Formula, System, Theory, Remark, Thermodynamically stable charge state with EF at the 4H-SiC valence band maximum [e], Stable defect charge in the n-type limit (EF = E_CBM) of 4H-SiC [e]
O on C's site near the interface of nitrided SiO2 on the polar faces of 4H-SiC, "Si-face 4H-SiC(0001)/nitrided SiO2 interface 1, 3.3 Å on the 4H-SiC side", r2SCAN, one site in one model; shallow levels aren't counted, 2, 0.00
extra carbon atom in an interstitial position near the Al2O3/SiC(0001) boundary (4H polytype), "depth 1.1 Å in a-Al2O3 from interface 1 with the Si face (0001) of 4H-SiC, bonding 1Al+2O (charge +2) and 3Al+1O (charge -2)", r2SCAN, one site in one model; shallow levels aren't counted; includes a wider rearrangement of the stack; the defect moves or rebonds away from this site; its depth differs with its charge, 2, -2